Computed values

Formula & System & Method & Remark & Result \\
\hline
gas-phase reaction Al(NHtBu)3 → Al(NHtBu)2 + NHtBu & - & r2SCAN-D4//PBE0-D3(BJ) & not checked against measurements & ΔH$_{diss}$(298 K) of the bond 381.5 kJ/mol \\
the reaction 2 Ir(CH2CHCH2)(CO)3(g) + 11 AlH3(N(CH3)3)(g) → Ir2Al9(s) + 2 AlH2(CH2CHCH2)(g) + 11 N(CH3)3(g) + 6 CO(g) + 29/2 H2(g) & - & CCSD(T) with measured sublimation enthalpies and rev-vdW-DF2's formation energy of the solid & - & Δ$_r$H(298 K) -0.34 eV \\
clean TiN(100) surface & (2,4-dimethylpentadienyl)(ethylcyclopentadienyl)ruthenium adsorbed on a full inhibitor layer of bis(dimethylamino)dimethylsilane (bound by SiMe2(NMe2)2 → SiC4H12N* + C2H6N*; 1.1 per nm²), surface cell area 1.78 nm² & transition-state theory on optB88-vdW//r2SCAN+rVV10 & not checked against measurements; its electronic state is in doubt; with estimated vibrations & activation energy of non-dissociative desorption at 250 °C (Arrhenius) 0.76 eV; log10 of the first-order rate constant for molecular desorption in s⁻¹ at 150 °C 9.8; log10 of the first-order rate constant for molecular desorption in s⁻¹ at 250 °C 11.6; log10 of the first-order rate constant for molecular desorption in s⁻¹ at 350 °C 12.7 \\
CoCp(CO)2 adsorbed on bare Si(100), with buckled dimers (p(2×2)) & molecular adsorbate, areal density 0.85 nm⁻² & rev-vdW-DF2//r2SCAN+rVV10 & the same calculation in r2SCAN+rVV10 missed its lab check; partly dissociated, with a bond stretched by over 18% & ΔE$_{ads}$ (negative means binding) -1.88 eV \\